Calculated properties

Eu2SiO4 (europium orthosilicate) (P21/c)
functional: DFT (r2SCAN)
formation energy: -3.2 eV per atom

Sr7LaAs6 (strontium lanthanum arsenide) (R3)
functional: DFT (PBE)
formation energy: -1.2 eV per atom

Ba3Ni4Sb6 (barium nickel antimonide) (C2/m)
functional: DFT (PBE)
formation energy: -0.6 eV per atom

TiZn2 (P6/mmm)
functional: DFT (r2SCAN)
formation energy: -0.2 eV per atom